Computed values

- MgZnO2 (Pmc21) with W on 6.25% of the Zn sites (1.3×10²¹ cm⁻³), ordered alloy, periodic array of neutral dopants, at the undoped r2SCAN lattice, site symmetry 1, no spin-orbit coupling: r2SCAN meta-GGA (remark: not checked against measurements; another form is close in energy, and other methods may prefer it) computed eigenvalue gap between occupied and empty bands of the doped system on the k-mesh used 0.804 eV
- rutile GeO2 (P42/mnm) with W on 2.08% of the Ge sites (7.5×10²⁰ cm⁻³), periodic array of neutral dopants, at the undoped r2SCAN lattice, site symmetry mmm, no spin-orbit coupling: LAK on r2SCAN geometries (remark: not checked against measurements; another form is close in energy, and other methods may prefer it; other states lie between the host-like edges) computed eigenvalue gap between occupied and empty bands of the doped system on the k-mesh used 0.147 eV
- GaN (P63mc) with F on 2.78% of the N sites (1.2×10²¹ cm⁻³), periodic array of neutral dopants, at the undoped r2SCAN lattice, site symmetry m, no spin-orbit coupling: LAK on r2SCAN geometries (remark: not checked against measurements; another form is close in energy, and other methods may prefer it) computed eigenvalue gap between occupied and empty bands of the doped system on the k-mesh used 1.701 eV
- Cd-doped 3C-SiC (F-43m) with 3.12% of the Si sites substituted (1.5×10²¹ cm⁻³), periodically doped with neutral impurities, r2SCAN cell parameters from before doping, excluding SOC: HSE06 on r2SCAN geometries (remark: not checked against measurements; a negative gap means that bands overlap) computed eigenvalue gap between occupied and empty bands of the doped system on the k-mesh used -0.209 eV
- 4H-SiC (P63mc) with S on 2.78% of the C sites (1.3×10²¹ cm⁻³), periodic array of neutral dopants, site beside 4 Si (hexagonal), at the undoped r2SCAN lattice, site symmetry m, no spin-orbit coupling: LAK on r2SCAN geometries (remark: not checked against measurements; another form is close in energy, and other methods may prefer it) computed eigenvalue gap between occupied and empty bands of the doped system on the k-mesh used 0.563 eV
- germanium (space group Fd-3m) substitutionally doped with sulfur to 6.8×10²⁰ atoms/cm³ (1.56 atomic percent), periodic dopants in charge state q = 0, undoped lattice parameters from r2SCAN, w/o SOC, CB edge taken as Ec(L): HSE06 on r2SCAN geometries (remark: not checked against measurements; its carriers are neither clearly free nor bound) computed eigenvalue gap between occupied and empty bands of the doped system on the k-mesh used 0.016 eV